Simulation summary

Q: What does GGA-PBEsol give for a 2D sheet of Al3GaTe4?
A: The ΔE_mix vs. isostructural 2D AlTe and 2D GaTe is -5.947 meV per atom.